Calculated properties

r²SCAN gives Pd2Pt8In in C2/m an avg. Bader charge (Pd) of 0.13 e, an avg. Bader charge (Pt) of -0.18 e and an avg. Bader charge (In) of 1.16 e.

r²SCAN gives BeAlSiO4(OH) in P21/c a valence-band separation E_v1 − E_v2 of 0.00 eV.

r²SCAN gives RuPdSrO6 in P312 a palladium 4d occupation number per atom of 7.8, a normalized first moment of the occupied Pd 4d projected density of states about E_F of -4.34 eV, a ruthenium 4d occupation number per atom of 5.4, a normalized first moment of the occupied Ru 4d projected density of states about E_F of -4.79 eV, an oxygen 2p occupation number per atom of 4.8 and a normalized first moment of the occupied O 2p projected density of states about E_F of -3.32 eV.

r²SCAN gives ZnCu4La2Ge3 in P-4m2 (remark: metallic, and in good metals electrons carry most of the heat) a Pugh's ductility index (B/G) of 1.87, a speed of longitudinal sound waves of 4.78 km/s, a transverse speed of sound of 2.67 km/s, a mean sound velocity v_m of 2.97 km/s, a Θ_D of 338 K and a κ_ph,min of 0.82 W/(m K).

r²SCAN gives Co30Lu6P19 in P-6 a net magnetization of 0.16 Bohr magnetons per atom.

r²SCAN + SOC predicts that Mg(ClO3)2·6H2O in P21/c has a VB spin splitting of 0.00 meV, a valence-band spin-splitting constant of 0.00 eV Å, a conduction band spin-splitting energy of 0.00 meV and a spin-splitting parameter α of the conduction band of 0.00 eV Å.

r²SCAN gives LaTlK2O4 in P2/m an avg. Bader charge (K) of 0.82 e, an avg. Bader charge (Tl) of 1.43 e, an avg. Bader charge (La) of 2.07 e and an avg. Bader charge (O) of -1.28 e.

HSE06 gives K3Cu2O4 in Cmcm a magnitude of the largest Cu magnetic moment within atomic spheres of 0.68 Bohr magnetons.